Y4GeAs2S (P2/m) by DFT (r2SCAN) → minimum yttrium–germanium bond distance d_min 2.86 Å, minimum yttrium–arsenic bond distance d_min 2.88 Å, minimum yttrium–sulfur bond distance d_min 2.88 Å
Pd2Ni2TiHf2As4 (Pm) by DFT (r2SCAN) → minimum nickel–arsenic bond distance d_min 2.33 Å, minimum palladium–arsenic bond distance d_min 2.51 Å, minimum hafnium–arsenic bond distance d_min 2.65 Å, minimum titanium–arsenic bond distance d_min 2.65 Å
C16H10AgF6N4O2Sb (P-1) by r2SCAN+rVV10 → minimum oxygen–hydrogen bond distance d_min 0.96 Å, minimum carbon–hydrogen bond distance d_min 1.08 Å, minimum carbon–nitrogen bond distance d_min 1.15 Å, minimum carbon–oxygen bond distance d_min 1.35 Å, shortest C–C distance 1.39 Å, minimum antimony–fluorine bond distance d_min 1.89 Å
GaPd6Te (P4/mmm) by DFT (r2SCAN) → minimum palladium–gallium bond distance d_min 2.73 Å, shortest Pd–Pd distance 2.73 Å, minimum palladium–tellurium bond distance d_min 2.82 Å